Simulation summary

1. TlNdS₂ (R3̄m), hole carriers: HSE06 hybrid DFT S (900 K, doping 1e+18 cm⁻³) 506 uV/K, S (900 K, doping 1e+19 cm⁻³) 311 uV/K, S (900 K, doping 1e+20 cm⁻³) 140 uV/K
2. Ca2TaN3 (Cmc21), at 300 K: r2SCAN meta-GGA κ_L along a 12 W/mK, κ_L along b 13 W/mK, lattice thermal conductivity along the c axis 19 W/mK
3. Al2AsP (I-42d): r2SCAN meta-GGA vibrational free energy at 50 K 51 meV/atom, vibrational free energy at 100 K 49 meV/atom, vibrational free energy at 200 K 38 meV/atom, vibrational free energy at 298 K 18 meV/atom, vibrational free energy at 600 K -83 meV/atom, vibrational free energy at 1000 K -274 meV/atom
4. Mg2C (Fm-3m), electrons: r²SCAN + spin-orbit coupling (remark: The undoped crystal's own electrons and holes change the coefficient by 10 μV/K or more up to 10¹⁸ per cm³ at 900 K, and the second set's often at heavier doping and lower temperature too. Those values hang on the gap, and on giving electrons and holes the same relaxation time. r2SCAN usually makes a gap too narrow. HSE06 gives these bands a gap of 1.39 eV) S (600 K, doping 1e+18 cm⁻³) -517 uV/K, S (600 K, doping 1e+19 cm⁻³) -321 uV/K, S (600 K, doping 1e+20 cm⁻³) -142 uV/K
5. ZnAl₄As₄Se (R3m), at 300 kelvin: r2SCAN meta-GGA κ_L along a 28 W/mK, κ_L along b 28 W/mK, lattice thermal conductivity along the c axis 15 W/mK
6. BeSnP2 (I-42d): r2SCAN meta-GGA elastic compliance sum S11 + S12 at 0 K 6.93 1/TPa, S13 at 0 K -2.65 1/TPa, S33 at 0 K 9.69 1/TPa
7. Zn₂Pt₃O₈ (C2/m): r2SCAN meta-GGA frequency ω of the strongest infrared-active mode 509 cm⁻¹, intensity of the strongest IR band 1304 km/mol, total IR intensity 6333 km/mol, largest ω_LO among the polar modes 699 cm⁻¹
8. Ag₃InGa₂Se₆ (I4̄): r²SCAN+rVV10 and r²SCAN α_e 0.242, electron-polaron binding energy E_b 5.8 meV, e⁻ polaron eff. mass 0.091 m_0, hole Fröhlich parameter α_h 0.529, E_b (hole polaron) 13 meV, average ħω_LO 24 meV